Formula, Symmetry, Case, Theory, Remark, Result
cubic lithium scandium iridium antimonide (LiScIrSb), "F4̄3m, cubic", "(110) slab, 9.0 Å thick film", r2SCAN+D3(BJ)-ATM, -, γ_surf 1.37 J/m^2
tetragonal calcium ruthenium boride (CaRuB), "P4/nmm, tetragonal", -, PET-OMat-S (machine-learned potential), -, arithmetic mean of the Voigt and Reuss shear moduli 41.78 GPa; E_Hill 94.49 GPa; C11 141.2 GPa; C12 16.85 GPa; C13 9.52 GPa; C33 61.21 GPa
orthorhombic rubidium lithium arsenide (Rb₂LiAs), "Cmcm, orthorhombic", "cadmium-on-lithium substitution (CdLi), 1 of 8 replaced", r2SCAN, doubtful, energy of substitution 0.93 eV
Cu3Zn, C2/m, "neutral Cu vacancy (site 2 of 3), 32-atom cell", HSE06, -, DOS within ~0.4 eV of EF 0.203 states/eV per atom
MgZnGa2Al2O8, Imm2, "neutral Mg-on-Ga antisite, 28-atom cell", WC, -, total spin moment per cell 0.999 μB; largest atomic spin magnetic moment 0.132 μB
tetragonal beryllium zinc sulfide (BeZnS₂), "I4̄2d, tetragonal", "copper-on-zinc substitution (CuZn), 1 of 8 replaced", MS-B86bl, -, computed largest eigenvalue gap in the neighborhood of the Fermi level 3.193 eV; computed occupied-unoccupied gap 0.000 eV
hexagonal titanium gold indium carbide (Ti₄AuInC₂), "P6̄m2, hexagonal", -, HSE03, -, computed energy band gap 0.00 eV
InGaSSe, P3m1, "sheet, 2 layers", r2SCAN+D3(BJ), -, hole effective mass (harmonic mean over directions) 3.184 m_0
Nb12MoAl3, Pmmm, "neutral Nb vacancy (site 5 of 5), 32-atom cell", HISS, -, DOS within ~0.4 eV of EF 0.705 states/eV per atom
trigonal mercury zinc sulfide (Hg₅ZnS₆), "P3m1, trigonal", "neutral sulfur vacancy (VS) (site 6 of 6), 36-atom supercell, referenced to the pure elements", r2SCAN, -, ΔEf 1.23 eV
Pb4Sn3Te7, P-1, "neutral Te vacancy (next to 2 Pb and 4 Sn), 28-atom cell", PBEsol, -, computed occupied-unoccupied gap 0.020 eV
Ti2MoAl, P4/mmm, "(110) surface, 6.8 Å film", HSEsol+SOC, -, work function Φ 4.68 eV